Simulation summary

r2SCAN with half a core hole gives an O atom (neighbours Ga at 1.91 Å (which has 5 O), Zn at 2.01 Å (4 O), In at 2.17 Å (5 O), In at 2.21 Å (5 O); 2.6 Å from the defect) at an O vacancy (charge +2; the missing O was bonded to 2 In, 1 Ga and 1 Zn; nearest metals In at 2.3 Å, Zn at 2.4 Å, In at 2.5 Å, Ga at 2.8 Å and Zn at 3.3 Å) in non-crystalline InGaZnO4 (broadened by 1 eV, energy scale aligned to the experimental peak of ZnO) (remark: such values missed their lab check; a learned potential made the glass) a X-ray absorption onset E_onset at the O K edge (0.25 Mb criterion) of 532.31 eV, a centre of gravity of the oxygen K-edge X-ray absorption spectrum over 528–548 eV of 538.73 eV, an energy position of peak 1 of 2 in the O K-edge X-ray absorption near-edge structure of 535.5 eV and an absorption peak position E_peak at the O K edge (peak 2 of 2) of 538.8 eV.